DFT results

Calculations on CH2CH2OH adsorbed on Mo(110) with rev-vdW-DF2 yield a d(C_ads–Mo_surf), shortest of 2.33 angstrom, a d(H_ads–Mo_surf), shortest of 2.13 angstrom, a d(O_ads–Mo_surf), shortest of 2.32 angstrom, a d_max(C-H) within the adsorbate of 1.13 angstrom, a C–C bond distance in the adsorbate of 1.50 angstrom and a d_C–O of the adsorbed species of 1.51 angstrom.
With vdW-DF2, we obtain for benzaldehyde adsorbed on bare β-Mo2N(001) (adsorbed without dissociation, 0.69/nm²) (remark: the surface is metastable, as it has a lower form) a length of the shortest adsorbate-to-surface C-Mo bond of 2.29 angstrom.